RbMgCrI6 in P312 by SCAN => highest spin moment of any atom 2.870 μB
PtIr2Si2 in P-3m1 by GGA-PBEsol => DOS within ~0.2 eV of EF 0.494 states/eV per atom
Au9InSn2 in P4/mmm by GGA-PBEsol => DOS within ~0.4 eV of EF 0.348 states/eV per atom
chalcopyrite CuBSe2 in I-42d by MS-PBEl => calculated band-gap energy 1.65 eV
LaFeSi3 in I4mm, uniaxially strained by -1.5% along [110] by r²SCAN => volume 16.8 Å^3/atom
Sr2Al2O5 in P4/mmm by GGA-PBEsol => volume 11.9 Å^3/atom
FeIr6Al in P4/mmm, ↑↑↓ spin order by r²SCAN => DOS within ~0.4 eV of EF 0.844 states/eV per atom, spin polarisation in the vicinity of the Fermi level 1.76 %, highest spin moment of any atom 3.060 μB
CdPbHg6Se8 in Pm by GAM (remark: doubtful: it includes the strain energy of another functional's geometry) => formation energy -0.11 eV atom⁻¹
SnGa4S7 in Pc, biaxially strained by +2% in the (001) plane by MACE-MPA-0 (machine-learned potential) => strain energy 4.233 meV per atom, average of the two in-plane principal stresses (tension taken as positive) 1.309 GPa
ZrSn2Se6 in P-31c by HSEsol => calculated band-gap energy 0.67 eV
CuClI in P1, P1 order with 50% unlike pairs by TM (remark: doubtful: it includes the strain energy of another functional's geometry) => ΔE relative to the P-1 ordered structure (54% unlike pairs) 12.19 meV per atom
BaCdO2 in P4/mmm by r²SCAN => DOS within ~0.2 eV of EF 0.159 states/eV per atom, mean Fermi speed 2.499 10⁵ m/s, polycrystalline shear modulus in the Voigt-Reuss-Hill approximation 41.78 GPa, modulus of elasticity (Hill average) 109.0 GPa, c11 140.3 GPa, c12 73.49 GPa